Simulation summary

[GGA-PBE] V7Ni6B8 (P6/m): calculated band gap on the k-point mesh, which may exceed the true gap (0 if below 0.1 eV) = 0.00 eV
[r²SCAN] trigonal Mo4Cr2InO17 (P-3m1): calculated band gap on the k-point mesh, which may exceed the true gap (0 if below 0.1 eV) = 0.26 eV
[r²SCAN] rhombohedral Pb3NiRhO6 (R-3c): calculated band gap on the k-point mesh, which may exceed the true gap (0 if below 0.1 eV) = 0.00 eV
[PBE+U] rhombohedral NaMn8O13 (R-3): calculated band gap on the k-point mesh, which may exceed the true gap (0 if below 0.1 eV) = 0.00 eV
[r²SCAN] hexagonal Cu2MnAlO5 (P63/mmc): calculated band gap on the k-point mesh, which may exceed the true gap (0 if below 0.1 eV) = 0.00 eV
[r²SCAN] monoclinic YRe2FeO8 (P2/c): calculated band gap on the k-point mesh, which may exceed the true gap (0 if below 0.1 eV) = 0.00 eV
[PBE+U] hexagonal GdZrCo12P7 (P-6): calculated band gap on the k-point mesh, which may exceed the true gap (0 if below 0.1 eV) = 0.00 eV
[r²SCAN] orthorhombic NaNiZrO4 (Imma): calculated band gap on the k-point mesh, which may exceed the true gap (0 if below 0.1 eV) = 0.54 eV
[GGA-PBE] Nb8Co3Zn (C222): calculated band gap on the k-point mesh, which may exceed the true gap (0 if below 0.1 eV) = 0.00 eV
[r²SCAN] ZnMn2Ti2O8 (Cmce): calculated band gap on the k-point mesh, which may exceed the true gap (0 if below 0.1 eV) = 0.20 eV
[GGA-PBE] HoVGe (Pnma) (remark: 4f levels left out): calculated band gap on the k-point mesh, which may exceed the true gap (0 if below 0.1 eV) = 0.00 eV
[PBE+U] monoclinic Sm2CoPtO6 (P21/c) (remark: 4f levels left out): calculated band gap on the k-point mesh, which may exceed the true gap (0 if below 0.1 eV) = 1.79 eV
[GGA-PBE] tetragonal MgY2Ni2 (P4/mbm): calculated band gap on the k-point mesh, which may exceed the true gap (0 if below 0.1 eV) = 0.00 eV
[GGA-PBE] monoclinic Cr11MnAs7 (Pm): calculated band gap on the k-point mesh, which may exceed the true gap (0 if below 0.1 eV) = 0.00 eV
[GGA-PBE] orthorhombic YCr2Fe10 (Immm): calculated band gap on the k-point mesh, which may exceed the true gap (0 if below 0.1 eV) = 0.00 eV
[GGA-PBE] orthorhombic Ti3MnNi2Ge3 (Amm2): calculated band gap on the k-point mesh, which may exceed the true gap (0 if below 0.1 eV) = 0.00 eV